crystal; space group; case; expt.; method; remark; formation enthalpy [eV per atom]
Cs₂PbCrCl₆; Fm3̄m, No. 225; moments aligned ferromagnetically; -; rMS-RPBEl; doubtful: it includes the strain energy of another functional's geometry; -1.38
BaPbF₆ (barium hexafluoroplumbate); R3̄, No. 148; -; -; r2SCAN+D3(BJ); -; -3.02
ScIrCoGe; F4̄3m, No. 216; -; -; HSE06; doubtful: it includes the strain energy of another functional's geometry; -0.79
NaLiSnTeO₆; R3, No. 146; -; -; HSE06; -; -1.60
HfAuAg4; F-43m; -; -; HSE06; doubtful: it includes the strain energy of another functional's geometry; 0.10
CoCl₂ (cobalt chloride); Fm3̄m, No. 225; -; CoCl2 (hexagonal, R-3m): formation enthalpy -312.5 kJ/mol (298 K); RPA@r2SCAN; not the ground state; -0.62
Ni₄Ag₃In₃; P2/m, No. 10; -; -; PBEsol; -; 0.05
Pd₅AuIn₄; P4/mmm, No. 123; -; -; MS-B86bl; doubtful: it includes the strain energy of another functional's geometry; -0.47
Ca₃PdGa₃Sn₂; P6̄2m, No. 189; -; -; PET-MAD-S 1.6 (machine-learned potential); -; -0.63
Fe₅Al; C2/m, No. 12; moments aligned ferromagnetically; -; PBEsol; -; -0.12
BaSrMgS₂I₂; Cmmm, No. 65; -; -; PBEsol; -; -1.87
CoB₂SnO₆; R3̄, No. 148; -; -; r²SCAN; -; -2.14
Sc6ZnTe2; P-62m; -; -; PBEsol; -; -0.68
V₃MoN₂; P3m1, No. 156; -; -; PBEsol; -; -0.85
HfWS4; C2/m; -; -; PBEsol; doubtful: it includes the strain energy of another functional's geometry; -1.03
LaPdAl; C2/m, No. 12; -; -; AM05; doubtful: it includes the strain energy of another functional's geometry; -0.68